First-principles data

Formula  Symmetry  Case  Functional  Remark  Result
CrAs2 (chromium diarsenide)  Cmc21, no. 36  (010) surface plane, 5.7 Å film  rSCAN  -  largest spin moment on one atom 3.278 μB
H4CuBO4Cl  P4/n  neutral Cl-on-Cu antisite, 44-atom cell  TASK  -  largest spin moment on one atom 0.742 μB
(110)-oriented Heusler GdPd2In surface  -  4.8 Å film  PBEsol+SOC  -  largest spin moment on one atom 6.698 μB; largest orbital moment on one atom, in size 0.192 μB
Li2NiO2  P-3m1  (0001) surface, 14.8 Å film  HSE06  -  largest spin moment on one atom 1.690 μB
(11-20)-oriented NaCrSe2 surface  R3m, no. 160  3.7 Å film  HSE03  -  largest spin moment on one atom 3.290 μB
CeCuOS  P4/nmm  -  HSE06+SOC  -  largest spin moment on one atom 0.810 μB; largest orbital moment on one atom, in size 0.075 μB
ZnTiNb2O8  P2, no. 3  neutral titanium-on-niobium antisite defect (4-fold site), 24-atom cell  mBEEF  doubtful: the cell's symmetry or starting geometry may have kept it from a lower structure  largest spin moment on one atom 0.223 μB
AgNiSO4F  P-1, no. 2  neutral nickel-on-sulfur antisite defect, 32-atom cell  r²SCAN  -  largest spin moment on one atom 1.753 μB
Cs4CrTe4  I-42m  (110) surface, 21.2 Å film  r²SCAN  -  largest spin moment on one atom 2.771 μB
CoO8Cl2  R-3  sheet, 2 layers  LDA  -  largest spin moment on one atom 2.544 μB
LiMnIrO6  P312  (11-20) surface, 5.0 Å film  GGA-PBEsol  -  largest spin moment on one atom 1.299 μB
3R β-CuCNS  R3m  Sn substituting for Cu, 1 in 8  GGA-PBEsol  doubtful: differences from other cells or methods may come from unequal k-meshes, smearings or other settings  largest spin moment on one atom 0.099 μB